Calculated properties

r2SCAN predicts that C2SiTi4 (Cmcm, No. 63) has a volume of 13.1 Å³ per atom.

r2SCAN predicts that BiNiO(AsO4) (P-1) has a shear modulus of 41 GPa and a Young's modulus of 105 GPa.

Boltzmann equation in r²SCAN predicts that Sc2Zr5O13 (R3) has a share of the lattice thermal conductivity that is tunnelling between modes at 300 K by the Boltzmann equation in r2SCAN of 60.95 %, a ratio of the best direction's lattice thermal conductivity to the worst's at 300 K by the Boltzmann equation in r2SCAN of 1.16, a lattice thermal conductivity in its worst direction at 300 K by the Boltzmann equation in r2SCAN of 1.81 W/(m K), a mean width of the phonons, as a share of their frequency, at 300 K by the Boltzmann equation in r2SCAN of 6.50 % and a mean lattice thermal conductivity in r2SCAN at 300 K of 1.9 W/(m K).

r²SCAN+rVV10 predicts that BiOSc3 (Pm-3m, No. 221) has a density of 6.64 g/cm³, an energy above competing phases of 239 meV/atom, a cohesive energy of 5.08 eV/atom and a states at Fermi level of 1.05 per eV per atom.